Calculated properties

Within HSE06, Zn substituting for Si in beta-Si$_{3}$N$_{4}$ (#176) (charge 0, spin 1, about Cs symmetry, nucleus: Si with 4 N at 1.72 to 1.75 Å, 1.75 Å from the atom with the most spin, mean of 2 alike) (remark: the isotropic part lacks core polarization) is found to have a principal ²⁹Si hyperfine value (smallest in size) of 14.3 MHz, a principal ²⁹Si hyperfine value (middle in size) of 14.5 MHz and a principal ²⁹Si hyperfine value (largest in size) of 14.7 MHz.
The reaction [C4H9S]* + Hf(MeCp)2Me(OMe) → Me* + [C4H9S]Hf(MeCp)2(OMe) (Hf(MeCp)2Me(OMe) = methoxo(methyl)bis(methylcyclopentadienyl)hafnium) at a full inhibitor layer of butanethiol (bound by BuSH + OH* → C4H9S* + H2O; 3.3 per nm²) on amorphous HfO$_{2}$ with 6.7 OH/nm² (cell footprint 1.19 nm²) was studied in ωB97M-V//r2SCAN+rVV10 (remark: not checked against measurements; one patch of a glass that a learned potential made), where its transition-state energy (relative to the separated reactants) equals 0.32 eV, its activation barrier (from the adsorbed state) equals 1.57 eV, its reaction energy (from the separated reactants to the adsorbed products) equals -0.07 eV and its reaction energy (from the separated reactants to the separated products) equals 0.68 eV.
Ni substituting for Zn in ZnO (isotropic average, defect density 1e20 cm-3, +1 charge state, 3 unpaired spins, electron-phonon scattering not included) was studied in PBEsol (partly with r2SCAN force constants) + T-matrix and Boltzmann transport (remark: the same calculation in r2SCAN missed its lab check on dopants that give free carriers; leaves out scattering by the defect's spin or reorientation), where its lattice thermal conductivity at 300 K (with only the defect's mass change) equals 46.2 W/(m K).
Within PBEsol, polar Pca2₁ HfO$_{2}$ containing Ba on 3.12% of cation sites together with compensating O-site vacancies on 1.56% of O sites ((111) epitaxial film, biaxial strain of -3%, alloy modelled by one Hf$_{31}$BaO$_{63}$ SQS, spatially uniform switching via a tetragonal structure) (remark: the same calculation in r2SCAN+rVV10 missed its lab check; the tetragonal structure is no minimum here, so the path may pass by others; real films switch at far lower fields) is found to have an intrinsic coercive field from the path's steepest slope (forward) of 27.0 MV/cm and an intrinsic coercive field from the path's steepest slope (backward) of 16.5 MV/cm.
the Rb + Ta system (two neutral atoms in free space) (lowest state found, positive when the dipole vector (− to +) points toward Ta) was studied in scalar-relativistic r2SCAN, where its dipole moment (0.8 Å apart) equals -2.16 D, its dipole moment (0.9 Å apart) equals -1.46 D, its dipole moment (1 Å apart) equals -1.32 D, its dipole moment (1.1 Å apart) equals -0.88 D, its dipole moment (1.2 Å apart) equals -0.69 D and its dipole moment (1.3 Å apart) equals -0.45 D.
Within optB88-vdW//rev-vdW-DF2, the reaction Ir(EtCp)(cod)* → Ir(cod)* + (EtCp)* on Ir(211) (cod: 1,5-cyclooctadiene) (remark: the same calculation in rev-vdW-DF2 missed its lab check) is found to have an activation barrier from the adsorbed reactant of 0.53 eV and an energy of the transition state relative to the gas-phase reactant of -3.63 eV.
An O atom (neighbours Zn at 2.01 Å (which has 4 O), In at 2.13 Å (5 O), In at 2.15 Å (5 O), Zn at 2.16 Å (4 O); 2.31 Å from the defect) at an O vacancy (charge +2; the missing O was bonded to 2 In, 1 Ga and 1 Zn; nearest metals In at 2.3 Å, In at 2.3 Å, Zn at 2.5 Å, Ga at 2.9 Å and In at 3.3 Å) in amorphous In-Ga-Zn-O (In:Ga:Zn = 5:1:3) (broadening of 1 eV, energy axis shifted so the ZnO peak matches experiment) was studied in LAK with a full core hole on r2SCAN geometries (remark: such values missed their lab check; a learned potential made the glass; the structure isn't a minimum in HSE06; includes a lasting rearrangement of the glass), where its onset of the O K-edge absorption (where the cross-section reaches 0.25 Mb) equals 530.90 eV, its centroid of the O K-edge absorption (over 528 to 548 eV) equals 538.72 eV, its peak energy of the O K-edge absorption (1st of 2 peaks) equals 532.8 eV and its peak energy of the O K-edge absorption (2nd of 2 peaks) equals 541.3 eV.
P on Ga's site in alpha-Ga2O3 (R-3c) (neutral) was studied in r2SCAN, where its displacement of P from the lattice site equals 0.30 Å.